First-principles data

According to r2SCAN + spin-orbit coupling, monoclinic La$_{4}$Al$_{2}$O$_{9}$ (P2$_{1}$/c, no. 14) has a spin-orbit-induced spin splitting in the valence band of 0.00 meV, a valence-band spin-splitting strength α$_{v}$ of 0.00 eV Å, a spin-orbit-induced spin splitting in the conduction band of 0.00 meV and a conduction band spin splitting parameter α$_{c}$ of 0.00 eV Å.
At the r2SCAN+U level, Ca2MnVO6 (P21/m) shows an average Bader volume per Ca atom of 11.1 Å^3, an average Bader volume per Mn atom of 7.7 Å^3, an average Bader volume per V atom of 6.1 Å^3 and an average Bader volume per O atom of 12.1 Å^3.
At the r2SCAN level, monoclinic V$_{3}$RuRh$_{6}$ (P2$_{1}$/m, no. 11) shows a bare plasma frequency ω$_{pl}$ of 2.99 eV, an rms electron group velocity at E$_{F}$ of 2.53 ×10⁵ m/s, a resistivity–mean free path product (ρλ) of 15.8 ×10⁻¹⁶ Ω m², a lowest plasma frequency ω$_{p}$ of 2.55 eV, a highest plasma frequency ω$_{p}$ in any direction of 3.46 eV and an electrical resistivity times electron mean free path (ρ·λ) for transport along the best axis of 12.3 ×10⁻¹⁶ Ω m².
According to r2SCAN, tetragonal Hf$_{4}$N$_{3}$ (I4/mmm, no. 139) has an imaginary part of the dielectric constant due to interband transitions at 0.5 eV of 49, an imaginary part of the dielectric constant due to interband transitions at 0.75 eV of 46, an imaginary part of the dielectric constant due to interband transitions at 1 eV of 36, an imaginary part of the dielectric constant due to interband transitions at 1.25 eV of 28, an imaginary part of the dielectric constant due to interband transitions at 1.5 eV of 19 and an imaginary part of the dielectric constant due to interband transitions at 2 eV of 14.
At the r2SCAN+rVV10 level, orthorhombic NaTl$_{2}$Br$_{3}$ (Immm, no. 71) shows an energy spacing of the two uppermost valence bands of 0.51 eV.
According to r2SCAN, tetragonal Ca$_{2}$Rh$_{4}$CuAs$_{3}$ (P$\bar{4}$m2, no. 115) has an unscreened Drude ħω_p of 3.49 eV, a lowest principal unscreened plasma frequency of 3.29 eV, a first (lowest) plasmon energy of 14.87 eV, a plasmonic figure of merit −ε′/ε″ at 633 nm of 0.24, a solar-weighted absorptance of an optically thick sample of 43 % and a VLT (10 nm film) of 31 %.
According to r2SCAN+rVV10, orthorhombic Y$_{3}$SbAs$_{2}$ (Immm, no. 71) has a K$_{0}$ of 76 GPa.
According to r2SCAN, monoclinic HoP$_{5}$O$_{14}$ (C2/c, no. 15) has an energy spacing of the two uppermost valence bands of 0.00 eV.
According to r2SCAN, orthorhombic niobium arsenide (Cmcm, no. 63) has a Nb 4d electron count per atom (filled states) of 4.3, a normalized first moment of the occupied Nb 4d projected density of states about E$_{F}$ of -3.00 eV, an As 4s electron count per atom (filled states) of 1.5, a normalized first moment of the occupied As 4s projected density of states about E$_{F}$ of -12.16 eV, an As 4p electron count per atom (filled states) of 3.5 and a normalized first moment of the occupied As 4p projected density of states about E$_{F}$ of -4.41 eV.
At the r2SCAN+U+rVV10 level, rhombohedral InVF$_{2}$ (R$\bar{3}$m, no. 166) shows a formation energy per atom of -2.03 eV per atom.
At the r2SCAN shifted to the HSE06 gap level, monoclinic Sr$_{2}$CdReO$_{6}$ (C2/m, no. 12) shows a n$_{∞}$ of 2.20, a clamped-ion dielectric permittivity ε(∞) of 4.84, a 589 nm refractive index of 2.10, a long-wavelength Δn of 0.074, a 589 nm birefringence of 0.257 and a threshold energy for direct absorption of 1 per micrometer of 1.48 eV.
At the r2SCAN level, orthorhombic Nb$_{2}$CoIr$_{5}$ (Amm2, no. 38) shows a Co spin moment magnitude (with SOC) of 1.59 Bohr magnetons.
According to r2SCAN, tetragonal Ni$_{5}$InSb (P4/mmm, no. 123) has a R at λ = 450 nm of 52 %, a R at λ = 550 nm of 62 %, a R at λ = 633 nm of 67 % and a R at λ = 650 nm of 68 %.
At the r2SCAN+rVV10 level, monoclinic (BCl$_{3}$)(BI$_{2}$Cl) (Pm, no. 6) shows a hole eff. mass (7° from ab-plane normal) of 1.2 m0 and a hole band mass in a direction inclined at 7° to [100] of 3.6 m0.
At the r2SCAN level, tetragonal PrCr$_{2}$Si$_{2}$C (P4/mmm, no. 123) shows a principal component of the electric field gradient at the chromium site of -4.88 ×10²¹ V/m², a quadrupole asymmetry parameter for chromium of 0.40, an absolute value of the nuclear quadrupole coupling constant of chromium of 17.7 MHz, a highest-frequency Cr NQR line of 9.08 MHz, a principal component of the electric field gradient at the silicon site of 2.11 ×10²¹ V/m² and a quadrupole asymmetry parameter for silicon of 0.00.
According to r2SCAN, orthorhombic CaYNi$_{2}$ (Amm2, no. 38) has a principal component of the electric field gradient at the calcium site of 0.96 ×10²¹ V/m², a quadrupole asymmetry parameter for calcium of 0.02, an absolute value of the nuclear quadrupole coupling constant of calcium of 0.943 MHz, a highest-frequency Ca NQR line of 0.202 MHz, a principal component of the electric field gradient at the yttrium site of -5.06 ×10²¹ V/m² and a quadrupole asymmetry parameter for yttrium of 0.50.
At the r2SCAN level, tetragonal Hf$_{2}$Rh$_{2}$Sn (P4/mbm, no. 127) shows a principal component of the electric field gradient at the tin site of 8.75 ×10²¹ V/m² and a quadrupole asymmetry parameter for tin of 0.00.
According to r2SCAN+U, trigonal MnTiWO$_{6}$ (P$\bar{3}$1c, no. 163) has a formation energy per atom of -2.54 eV per atom.
According to r2SCAN, tetragonal SrIn$_{6}$ (P4/nbm, no. 125) has an unscreened Drude ħω_p of 3.76 eV, a lowest principal unscreened plasma frequency of 3.02 eV, a first (lowest) plasmon energy of 10.89 eV, a plasmonic figure of merit −ε′/ε″ at 633 nm of 0.28, a solar-weighted absorptance of an optically thick sample of 32 % and a VLT (10 nm film) of 13 %.
According to r2SCAN, orthorhombic FrCuGaF$_{6}$ (Imma, no. 74) has a F 2p electron count per atom (filled states) of 5.6 and an occupied F 2p band center relative to the valence band maximum of -4.25 eV.
According to r2SCAN shifted to the HSE06 gap, monoclinic BiMgVO$_{5}$ (P2$_{1}$/c, no. 14) has a n$_{∞}$ of 2.08, a clamped-ion dielectric permittivity ε(∞) of 4.32, a 589 nm refractive index of 2.14, a long-wavelength Δn of 0.083, a 589 nm birefringence of 0.099 and a V-number of 22.
At the r2SCAN+U level, triclinic Ba$_{3}$Ni$_{6}$V$_{2}$O$_{8}$(AsO$_{4}$)$_{4}$ (P1, no. 1) shows a K$_{0}$ of 71 GPa.
According to r2SCAN+rVV10, monoclinic NaLiZn$_{2}$Br$_{6}$ (C2/c, no. 15) has an energy spacing of the two uppermost valence bands of 0.17 eV.
According to r2SCAN, Ca2Ir2AlSn3 (Cm) has an imaginary part of the dielectric constant due to interband transitions at 3 eV of 12 and an imaginary part of the dielectric constant due to interband transitions at 5 eV of 7.3.